DFT results

Compound  Case  Theory  Remark  Correction to the r2SCAN migration barrier, 10 Å from the minimum-energy site [eV]
interstitially incorporated Li in amorphous HfO₂  net charge +1, mean of the cells  RPA on r²SCAN's orbitals  not checked against measurements; a learned potential made the glass; a lower path may be missing; from 1 of 4 cells  0.10